| Formula | Space group | Functional | Specific surface energy [J m⁻²] |
|---|---|---|---|
| LuAl7Si16O40(O2)4(010) surface | P1 | r²SCAN+rVV10 | 0.1 |
| GdAl2Ge2(10-12) surface | P-3m1 | r2SCAN | 0.8 |